Cs2ScI5 (space group No. 123), +1.5% uniaxial strain along [001] by LAK (remark: doubtful) → hole mass (harmonic mean over directions) 0.889 m_e
AuSi4P2 (space group No. 12) by r²SCAN → density of states within about 0.2 eV of the Fermi level 0.254 states/eV per atom